Simulation summary

Formula & Symmetry & Theory & K$_0$ [GPa] \\
\hline
GaZnDy & P6$_3$/mmc, #194 & r2SCAN & 82 \\
K$_3$HoP$_2$O$_8$ & P2$_1$/m, #11 & r2SCAN & 62 \\